Crystal & Symmetry & System & Method & Remark & Result \\
\hline
PbF$_2$ (β polymorph), (111) surface & - & reaction Pb(HCOO)2* → Pb vacancy + Pb(HCOO)2(g) at a top Pb atom (originally bonded to 7 F), simulation cell with a 1.35 nm² cross-section parallel to the surface & r2SCAN+rVV10 & not checked against measurements; may include a rearrangement of the surface; the vacancy's form may be peculiar to r2SCAN+rVV10 & desorption energy of the etch product 2.62 eV \\
the reaction CH3NH* → CH3* + NH* on Al/Cu-terminated θ-CuAl2(101) & - & - & r2SCAN+rVV10//rev-vdW-DF2 & not checked against measurements & reaction energy (each species adsorbed separately) -0.38 eV \\
amorphous Ga2O3 & - & O atom (bonded to 3 Ga at 1.91 to 2.03 Å), defect-free, quenched sample 7 & HSE06 on r2SCAN geometries & such values missed their lab check; a learned potential made the glass & quadrupole coupling C_Q of ¹⁷O 3.25 MHz \\
the reaction Rh(cod)(Cp)* → Rh(cyclo[CCH2CH2CHCHCH2CH2CH])(Cp)* + H* on Rh(211) precovered with 11.2 H per nm² & - & 1.78 nm² cell, cod: 1,5-cyclooctadiene & rev-vdW-DF2 & this method missed its lab check on clean surfaces' barriers; an adsorbate's ring lies on the surface, and has nearly left its metal; the barrier may be too high, as the path starts above the reactants' lowest state & activation barrier from the adsorbed reactant 1.02 eV \\
a-InGaZnO (In:Ga:Zn = 3:2:1) & - & O atom (bonded to 2 In and 1 Ga; 3.98 Å from the defect) at interstitial H (charge -1; as a hydroxyl; nearest metals Ga at 2.4 Å, In at 2.5 Å, In at 2.8 Å, In at 3.0 Å and In at 3.6 Å) & LAK on r2SCAN geometries & such values missed their lab check; a learned potential made the glass; it may ionize in a larger cell; metals trap two of the electrons, and in HSE06 such forms are almost never as stable as charge +1 & quadrupole coupling C_Q of ¹⁷O 5.16 MHz \\
wurtzite AlN & P63mc & Zr on Al's site next to a vacancy of N, charge 0, spin 1, about Cs symmetry, nucleus: N with 4 Al at 1.90 to 1.94 Å and 1 Zr at 2.86 Å, 2.86 Å from the atom with the most spin & r2SCAN on HSE06 geometries & in a test radical the isotropic part was over 25% off the all-electron value & isotropic ¹⁴N hyperfine coupling a 9.77 MHz; axial ¹⁴N hyperfine coupling b (A∥ = a + 2b) 0.95 MHz \\
amorphous Ga-Zn mixed oxide with a molar Ga-to-Zn ratio of 2:1 & - & 17 O atoms (those within 4 Å of the defect) at an O vacancy with one H 2.6 Å away (charge -1; as H on metal; the missing O was bonded to 3 Ga; the metals nearest to the vacant site are Ga at 1.4 Å, Ga at 1.6 Å, Ga at 2.2 Å, Ga at 3.4 Å and Zn at 3.4 Å) & DFT-r2SCAN & not checked against measurements; a learned potential made the glass; metals trap two of the electrons; without the cell's charged background, about 0.2 eV higher per unit of positive charge & mean initial-state O 1s binding-energy shift (relative to the same atoms without the defect) -0.25 eV \\
the reaction 4 IrF6(g) + 10 SiH4(g) → Ir4Si5(s) + 5 SiF4(g) + 18 H2(g) + 4 HF(g) & - & - & r2SCAN+rVV10//rev-vdW-DF2 & this method missed its lab check, putting depositions too far uphill & electronic reaction energy -58.52 eV; reaction free energy with each gas at 1 bar (200 °C) -65.44 eV; reaction free energy with each gas at 1 bar (300 °C) -66.82 eV; reaction free energy with each gas at 1 bar (400 °C) -68.24 eV \\
the gas-phase protolysis Al(CH3CH(CH3)O)(CH3)2 + CH3SH → Al(CH3S)(CH3)2 + CH3CH(CH3)OH & - & - & PW6B95-D3(BJ)//ωB97X-D3(BJ) & the same calculation in ωB97M-V missed its lab check on activation energies; the saddle lies below the separated products & activation enthalpy at 298 K (from separated reactants, singlet path) -23.4 kJ/mol \\
amorphous In-Ga-Zn oxide (In:Ga:Zn = 1:4:1) & - & O atom (bonded to 3 Ga; 2.66 Å from the defect) at interstitial H (charge -1; as H on metal; nearest metals In at 1.8 Å, Ga at 2.2 Å, Ga at 2.5 Å, Ga at 2.7 Å and In at 2.8 Å) & HSE06 on r2SCAN geometries & such values missed their lab check; a learned potential made the glass; usually not the lowest form at this charge; includes a lasting rearrangement of the glass & quadrupole coupling C_Q of ¹⁷O 5.21 MHz \\
Bi$_3$SbTe$_6$ & No. 166 & substitutional tin on the tellurium site, ordered alloy, Wyckoff 6c, site coordination 3 Bi, d$_{avg}$ = 3.07 Å, all Δμ = 0 vs. the pure elements & rev-vdW-DF2 with HSE06 band edges & not checked against measurements & formation energy with Fermi level in mid gap 1.10 eV; most stable charge with Fermi level in mid gap -2 e \\
Sb-site-doped InSb (F-43m) with 9.0×10²⁰ O atoms per cm³ (6.25% of that sublattice) & - & regular array of uncharged dopant atoms, r2SCAN+rVV10-optimized cell of the undoped host, spin-orbit effects omitted & HSE06 on r2SCAN geometries & not checked against measurements; its carriers are neither clearly free nor bound & shift of the valence band edge on doping (aligned at the host's cores) -0.139 eV; spectral weight kept by the valence band edge 79 %; share of the valence band edge on O 1.5 % \\
monoclinic hafnia & - & defect pair of substitutional silicon on the hafnium site and substitutional lanthanum on the hafnium site, charge 0, spin 1/2, about C1 symmetry, nucleus: O with 1 O at 2.10 Å and 3 Hf at 2.11 to 2.17 Å, with the most spin & PBEsol on HSE06 geometries & a lower, rearranged state exists & isotropic ¹⁷O hyperfine coupling a -51.2 MHz; axial ¹⁷O hyperfine coupling b (A∥ = a + 2b) -75.1 MHz; quadrupole coupling eQVzz/h of ¹⁷O -6.08 MHz; net spin on the atom (in its Voronoi cell) 0.470 electrons \\
amorphous Ga-Zn oxide (Ga:Zn = 1:5) & - & O atom (bonded to 1 Ga and 3 Zn; 2.90 Å from the defect) at an O vacancy holding one H (charge +1; as H on metal; the missing O was bonded to 1 Ga and 2 Zn; nearest metals Ga at 1.7 Å, Zn at 1.9 Å, Zn at 2.1 Å, Ga at 3.2 Å and Zn at 3.2 Å) & DFT-r2SCAN & such values missed their lab check; a learned potential made the glass & quadrupole coupling C_Q of ¹⁷O -1.98 MHz; field-gradient asymmetry η 0.53 \\
a shorted capacitor of wurtzite Al0.67Sc0.33N (0001) between Mo(110) electrodes & - & 8 cation planes thick, ordered alloy with zigzag chains of the rarer cation, bcc Mo strained to fit the film, single domain, with Y in place of all the outermost cations at its top interface & PBEsol on r2SCAN+rVV10 geometries & not checked against measurements; an interface reacted; an energy is sensitive to spin & energy difference between the polarities (polarized up minus down) 0.33 J/m² \\
theta-aluminum oxide & - & defect pair of substitutional silicon on the aluminum site and substitutional silicon on the aluminum site, charge +1, spin 1/2, on the Al site with 4 O at a mean 1.77 Å and the Al site with 4 O at a mean 1.77 Å, about Cs symmetry, nucleus: Si with 4 O at 1.67 to 1.73 Å, part of the defect and with the most spin, mean of 2 alike & r2SCAN on HSE06 geometries & this charge is never the stable one; the isotropic part lacks core polarization & isotropic ²⁹Si hyperfine coupling a -311 MHz; axial ²⁹Si hyperfine coupling b (A∥ = a + 2b) -26.1 MHz \\
H at an interstitial site of a-InGaSnZnO (In:Ga:Sn:Zn = 2:1:1:2) & - & S4 (145-atom structural model) & HISS + transition-state theory with r2SCAN prefactors & a learned potential made the glass; the activation energy is too high, to judge by measurements on In-Ga-Zn oxides & activation energy of the defect's diffusivity (charge +1, 100 to 400 °C) 1.37 eV; log10 of the diffusivity's Arrhenius prefactor in cm²/s (charge +1, 100 to 400 °C) -1.4 \\
pristine molybdenum (110) substrate & - & C atom (bonded to 3 H and N; one of 4 alike) of intact adsorbed Mo(NtBu)2(NMe2)2, adsorbate coverage of 0.65 per nm² & RPBE ΔSCF on r2SCAN+rVV10 geometries & not checked against measurements; at best metastable, as a reacted form is lower & core-level C 1s binding-energy shift (relative to C bonded to 3 H and N in gaseous Mo(NtBu)2(NMe2)2, after adding the adsorbate-free surface's work function) -0.83 eV \\
gallium(III) arsenide (GaAs) & No. 216 & Au_Ga at the As core of the vacancy-type Frank partial, b = 1/3⟨111⟩, line direction ⟨110⟩, stacking fault on (111), lowest-energy core structure found, one defect per 16.0 Å of dislocation line & DFT-r2SCAN & this method missed its lab check in Si; the clean core has a lower form, which was corrected for; the core shifts or is rebuilt, so it depends on the defects' spacing & binding energy to the dislocation (positive if they attract, Fermi level 0.09 eV above the valence band) 2.08 eV; binding energy to the dislocation (positive if they attract, Fermi level 0.85 eV above the valence band) 1.16 eV \\
the reaction Ru(Me-amd)2(CO)2* → Ru(CH3NC(CH3)NCH2)(Me-amd)(CO)2* + H* on Ru/Si-terminated CsCl-type RuSi(110) & - & Me-amd: N,N'-dimethylacetamidinate & harmonic transition-state theory on RPBE//rev-vdW-DF2 & the barrier may be too low, as DFT didn't follow the whole path; the reactant is unbound in this method, so this means little & log10 of the forward rate constant in s⁻¹ (200 °C) -0.2; log10 of the forward rate constant in s⁻¹ (300 °C) 1.9; log10 of the forward rate constant in s⁻¹ (400 °C) 3.3 \\
θ-TaN(0001), with a full layer of NH in the places of the next N & - & reaction N-TaCl4* + H → N-TaCl3* + HCl (ligand's removal by a hydrogen atom; following N-H* + TaCl5 → N-TaCl4* + HCl; the grafted Ta is bonded to one N of the surface), cell cross-section 0.89 nm² parallel to the surface & RPBE//r2SCAN+rVV10 & not checked against measurements; a structure isn't fully relaxed; its electronic state is in doubt & overall barrier (largest rise from any state to a later one, desorption included) 0.16 eV \\
amorphous Ga-Zn mixed oxide with a molar Ga-to-Zn ratio of 5:1 & - & O atom (bonded to 3 Ga; 3.67 Å from the defect) at an O vacancy (charge +2; the missing O was bonded to 3 Ga; nearest metals Ga at 1.8 Å, Ga at 2.0 Å, Ga at 2.4 Å, Ga at 3.2 Å and Ga at 3.2 Å) & HSE06 on r2SCAN geometries & such values missed their lab check; a learned potential made the glass & quadrupole coupling C_Q of ¹⁷O 5.66 MHz \\
2H-WS$_2$ (P63/mmc) substitutionally doped with antimony to 3.7×10²⁰ cm⁻³ (1% of the sulfur sites) & - & layered bulk crystal, periodically repeated neutral dopants, lattice parameters fixed at the undoped r2SCAN+rVV10 values & r2SCAN+rVV10 & not checked against measurements & mean linear lattice strain if the cell were freed 0.091 %; lattice strain along c if the cell were freed -0.044 %; lattice strain perpendicular to c if the cell were freed 0.158 %; linear lattice strain per dopant density 2.46 Å³; computed change in the band gap from the dopants' lattice strain alone -0.004 eV \\
heavily bromine-doped In$_2$O$_3$ (Ia-3) with 4.17% oxygen-site substitution (1.9×10²¹ cm⁻³) & - & non-SOC calculation, ordered array of neutral impurities, host at its undoped r2SCAN lattice constants & TASK on r2SCAN geometries & the same calculation in HSE06 missed its lab check & computed change in the band gap (undoped host with as many electrons in jellium) -0.098 eV; rise of the absorption edge (undoped host with as many electrons in jellium) 1.543 eV; optical effective mass (undoped host with as many electrons in jellium) 0.458 m_e; unscreened plasma energy (undoped host with as many electrons in jellium) 2.40 eV \\
divanadium nitride (V$_2$N) & No. 162 & Mo solute, Δμ$_i$ ≤ 0 and vacancy E$_f$ ≥ 0 as the only bounds on the rich limits, no limits from other compounds & RPBE on r2SCAN geometries & not checked against measurements & equilibrium activation energy of diffusion as an interstitial, from its most stable site (V-rich) 6.24 eV; equilibrium activation energy of diffusion as an interstitial, from its most stable site (N-rich) 7.51 eV \\
ZnInGaO4 & R3m & Sc on Ga's site, ordered model, neutral, 1e20 defects/cm³ & PBEsol (partly with r2SCAN force constants) + T-matrix and Boltzmann transport & the same calculation in r2SCAN missed its lab check; the real, disordered material conducts heat much less well & mean phonon-defect scattering rate from the mass change alone (1.5 THz) 0.071 ns⁻¹ \\
gaseous GeCl4(py) & - & name: tetrachloro(pyridine)germanium & G0W0@ωB97X-D3(BJ)//ωB97X-D3(BJ) & not checked against measurements & binding energy of occupied level 19 (counted from the highest, with levels of like energy grouped) 21.4 eV; binding energy of occupied level 20 (counted from the highest, with levels of like energy grouped) 24.1 eV; binding energy of occupied level 21 (counted from the highest, with levels of like energy grouped) 25.0 eV; binding energy of occupied level 22 (counted from the highest, with levels of like energy grouped) 25.0 eV; binding energy of occupied level 23 (counted from the highest, with levels of like energy grouped) 25.1 eV; binding energy of occupied level 24 (counted from the highest, with levels of like energy grouped) 26.0 eV \\
monoclinic HfO2(001) on amorphous SiO2 & - & O atom (bonded to 2 Hf at 1.92 to 1.95 Å with an angle of 131°; 5.0 Å from the defect's centre; 0.2 Å into the monoclinic HfO2 from the interface) at interstitial H (charge -1; 1.5 Å into the amorphous SiO2 from the interface) in a stack & PBEsol ΔSCF on HSE06 geometries & atoms' shifts narrowly missed their lab check; one small model of the interface; atoms move off their sites & core-level O 1s binding-energy shift (relative to the same atom without the defect) -1.70 eV; initial-state part of the O 1s shift (relative to the same atom without the defect) -1.28 eV; final-state (screening) part of the O 1s shift (relative to the same atom without the defect) -0.42 eV \\
bilayer of BiTeBr (Br-Bi-Te from the bottom) on BiTeBr (Te-Bi-Br from the bottom) midway between AbC AcB and AbC BaC stacking & - & stacking listed bottom to top, anions in uppercase & HSE06-D3(BJ) on r2SCAN+rVV10 geometries & not checked against measurements; sensitive to the layer spacing, which this method didn't relax & energy relative to AbC AcB stacking 26.28 meV per unit cell \\
clean (11-20) surface of the 4H polytype of SiC & - & surface C atom (bonded to H and 3 Si; level with the adsorbate-free surface's top heavy atom) beside reacted H2O (split into OH (on Si) and H (on C)), adsorbate coverage of 0.93 per nm² & r2SCAN+rVV10 & other products may be lower & bond length C-H 1.09 Å; shortest bond length C-Si 1.82 Å; longest bond length C-Si 1.98 Å \\
F_O in amorphous Ga-Zn oxide (Ga:Zn = 1:2) & - & site-averaged value & HISS & a learned potential made the glass; not checked against measurements & Fermi level, counted upwards from the conduction band minimum, at which the ion takes two electrons and parts into a neutral O vacancy and a distant ion (charge +1) -0.06 eV \\
lone Au adatom at a square-microfaceted A step on Ti(0001) & - & - & transition-state theory on PBEsol & the same calculation in r2SCAN+rVV10 missed its lab check on barriers; the prefactor is assumed, and may be tenfold off & rate per path of descending the step by exchange (25 °C) 3.5e+07 s⁻¹; rate per path of descending the step by exchange (100 °C) 3e+08 s⁻¹; rate per path of descending the step by exchange (250 °C) 3.5e+09 s⁻¹; rate per path of descending the step by exchange (400 °C) 1.4e+10 s⁻¹ \\